Crystal, Space group, Method, Volume [Å³ per atom]
Ra2CdO3, Cmc21, r²SCAN+rVV10, 21